Compound & Space group & Case & expt. & Theory & Remark & ΔH$_{f}$ [eV atom⁻¹] \\
\hline
MoNbN$_{2}$ & P$\bar{6}$ & - & - & PW91 & - & -0.9 \\
Ba$_{3}$PSb & Pmm2 & - & - & PET-OMAD-S (machine-learned potential) & - & -0.8 \\
PbFe$_{2}$ & P6$_{3}$/mmc & - & - & BLYP & doubtful: it includes the strain energy of another functional's geometry & 0.7 \\
HgNdMgK & F$\bar{4}$3m & - & - & DFT (PBEsol) & - & 0.0 \\
NaClF$_{2}$ & R$\bar{3}$m & - & - & MS2 & doubtful: it includes the strain energy of another functional's geometry & -1.4 \\
ZnSiSb2 & P4/mmm & - & - & DFT (PBEsol) & - & 0.3 \\
LaRbSi$_{4}$ & Pmmm & - & - & DFT (PBE) & - & -0.2 \\
AlLuSc$_{2}$O$_{6}$ & P$\bar{6}$m2 & - & - & DFT (PBEsol) & - & -3.3 \\
Al$_{2}$ScSb$_{3}$ & P$\bar{6}$m2 & - & - & PET-OMAD-S (machine-learned potential) & - & -0.3 \\
lithium gallate & Cmmm & - & - & DFT (PBE) & - & -2.0 \\
ordered Ta$_{2.5}$Nb$_{0.5}$CN$_{2}$ & Cm & - & - & DFT (r2SCAN) & - & -1.1 \\
SnO2 & P-3m1 & - & SnO2 (tetragonal, P42/mnm): formation enthalpy -580.7 kJ/mol (298 K) & r2SCAN+D3(BJ) & - & -1.7 \\
GeSi$_{5}$ & P2/m & - & - & DFT (PBE) & - & 0.0 \\
NiIrSi$_{2}$ & Pmn2$_{1}$ & - & - & DFT (LDA) & - & -0.7 \\
Ga$_{3}$SbTe$_{6}$ & - & freestanding sheet & - & PET-MAD-S 1.6+D3(BJ) (machine-learned potential) & - & -0.2 \\
SbTaCl$_{8}$ & P2 & - & - & DFT (LDA) & - & -1.3 \\
Bi$_{2}$Ag$_{4}$Sr & R$\bar{3}$m & - & - & DFT (PBE) & - & -0.2 \\
Ga$_{4}$NbSc & F222 & - & - & PET-OMAD-S (machine-learned potential) & - & -0.3 \\
V$_{4}$TmLi$_{3}$O$_{12}$ & P1 & - & - & PBE+U & - & -2.6 \\
AuRb$_{5}$Se$_{3}$ & P$\bar{6}$2m & - & - & DFT (PBE) & - & -0.8 \\
ordered Hf$_{0.5}$Zr$_{0.5}$O$_{2}$ & P2/c & - & - & SevenNet-l3i5+D3(BJ) (machine-learned potential) & - & -3.5 \\
CsSrBr3 & Pnma & - & - & LAK & - & -2.4 \\
La2FeCoSi2 & P-4m2 & - & - & DFT (r2SCAN) & doubtful: it includes the strain energy of another functional's geometry & -0.6 \\
NbBa$_{2}$InO$_{6}$ & P4/mmm & - & - & SevenNet-0 (machine-learned potential) & - & -2.5 \\
Ge$_{2}$ZrNbO$_{6}$ & Pmm2 & - & - & DFT (PBE) & doubtful: it includes the strain energy of another functional's geometry & -2.0 \\
Cd$_{2}$NF & P$\bar{3}$m1 & - & - & DFT (r2SCAN) & - & -0.5 \\
LaAsIn$_{2}$O$_{6}$ & P$\bar{3}$m1 & - & - & DFT (PBEsol) & - & -1.8 \\
RuHfSi & F$\bar{4}$3m & - & - & DFT (PBEsol) & - & -0.4 \\
Mg2PbPBr3 & P4/mmm & - & - & PBE+D3 & doubtful: it includes the strain energy of another functional's geometry & -1.0 \\
Sn$_{4}$Cu & Ccce & - & - & DFT (r2SCAN) & doubtful: it includes the strain energy of another functional's geometry & 0.1 \\
Zn$_{3}$CTe & P3m1 & - & - & MACE-MPA-0 (machine-learned potential) & - & 0.5 \\
Ga$_{5}$Tl$_{4}$Mn$_{2}$Y$_{3}$ & Immm & - & - & DFT (PBE) & - & -0.2 \\